Computed values

Task: estimate the DFT-r2SCAN result for neutral Ru on the Cu site (site 8 of 8) in Al2Cu8NiRu (space group P3m1) (36-atom cell).
Answer: average DOS within approximately ±0.4 eV of the Fermi level 0.531 states/eV per atom

Q: What does DFT-HSE06 give for Nb substituting for Cr in L12-ordered Pt3Cr (1 in 8) (remark: doubtful: the run may have ended in a false, metastable or unconverged electronic or spin state)?
A: The average DOS within approximately ±0.4 eV of the Fermi level is 0.725 states/eV per atom, the spin polarization near EF is 28.70 %, the total spin magnetic moment of the cell is 25.16 μB and the largest local spin magnetic moment μ_spin is 3.693 μB.

Task: estimate the BEEF-vdW result for D022 Pd3Nb.
Answer: average DOS within approximately ±0.4 eV of the Fermi level 0.530 states/eV per atom

Q: What does DFT-r2SCAN give for Ni6CoTi (space group P4/mmm)?
A: The average DOS within approximately ±0.4 eV of the Fermi level is 0.817 states/eV per atom, the spin polarization near EF is -68.07 %, the largest local spin magnetic moment μ_spin is 2.173 μB and the atomic orbital magnetic moment (most magnetic element) is 0.074 μB.

Q: What does DFT (LDA) give for Pt5NiCu6 (space group Immm)?
A: The average DOS within approximately ±0.4 eV of the Fermi level is 1.229 states/eV per atom.

Task: estimate the DFT-PBEsol result for YScAsSb (space group R3m).
Answer: average DOS within approximately ±0.4 eV of the Fermi level 0.197 states/eV per atom

Task: estimate the DFT-PBEsol result for Cd substituting for Ga (site 2 of 2) in Ga4Rh5Ta (space group P4/mmm) (1 in 16).
Answer: average DOS within approximately ±0.4 eV of the Fermi level 0.372 states/eV per atom

Task: estimate the BEEF-vdW result for Pt substituting for Ir in GaIr3La2 (space group R-3m) (1 in 12).
Answer: average DOS within approximately ±0.4 eV of the Fermi level 0.557 states/eV per atom

Task: estimate the mBEEF result for Sn4Cd5PbSe2Te8 (space group Amm2).
Answer: average DOS within approximately ±0.4 eV of the Fermi level 0.177 states/eV per atom

Q: What does DFT-PBEsol give for neutral Ga on the S site (site 1 of 2) in GaY4AsS2 (space group P2/m) (32-atom cell)?
A: The average DOS within approximately ±0.4 eV of the Fermi level is 0.427 states/eV per atom.

Task: estimate the r²SCAN+rVV10 result for neutral Nb on the Co site in Al5CoNb (space group P4/mmm) (28-atom cell).
Answer: average DOS within approximately ±0.4 eV of the Fermi level 0.482 states/eV per atom

Q: What does DFT-PBEsol give for a neutral Y-on-Ga antisite in MgY2Ga2 (space group P4/mbm) (30-atom cell)?
A: The average DOS within approximately ±0.4 eV of the Fermi level is 0.669 states/eV per atom.

Q: What does DFT (LDA) give for Cl substituting for Te (site 4 of 4) in Sb4AsTe7 (space group P-3m1) (14.3% Cl)?
A: The average DOS within approximately ±0.4 eV of the Fermi level is 0.364 states/eV per atom.

Q: What does DFT-r2SCAN give for Au substituting for Ni in NiPt2Hf (space group P4/mmm) (12.5% Au)?
A: The average DOS within approximately ±0.4 eV of the Fermi level is 0.392 states/eV per atom.

Q: What does DFT-PBEsol give for Nb substituting for Ta in L10 IrTa (25% Nb)?
A: The average DOS within approximately ±0.4 eV of the Fermi level is 0.765 states/eV per atom.

Task: estimate the HISS result for neutral interstitial H in Ir6WNb (space group P-6m2) (24-atom cell).
Answer: average DOS within approximately ±0.4 eV of the Fermi level 0.343 states/eV per atom